Simulation summary

ordered Mg₀.₇₅Zn₀.₂₅Te (P-43m, cubic) was studied in SevenNet-l3i5 (machine-learned potential), where its energy of mixing from ZnTe and MgTe in the F-43m structure equals 6.854 meV/atom.